DFT results

[PBE0-D3(BJ)//ωB97X-D3(BJ)] electron-induced heterolytic cleavage RuO2F2 → RuOF2⁺ + O⁻ in the gas phase (remark: not checked against measurements; a ground state's spin is unsure): thermochemical threshold energy at 0 K = 12.62 eV
[PBE0-D3(BJ)//ωB97X-D3(BJ)] gas-phase electron-impact dissociative ionization e + GeFCl → GeCl⁺ + F + 2e (remark: not checked against measurements): thermochemical threshold energy at 0 K = 12.72 eV
[ωB97M-V//ωB97X-D3(BJ)] dissociative ionization of gaseous RuOCl3 into RuOCl2 + Cl⁺ + 2 e⁻ by electron impact (remark: not checked against measurements; a ground state's spin is unsure): thermochemical threshold energy at 0 K = 15.13 eV
[CCSD(T)//ωB97X-D3(BJ)] dissociative electron attachment to gas-phase CHBrI yielding Br⁻ and CHI (remark: not checked against measurements; a ground state's spin is unsure; spin-contaminated): thermochemical threshold energy at 0 K = -0.27 eV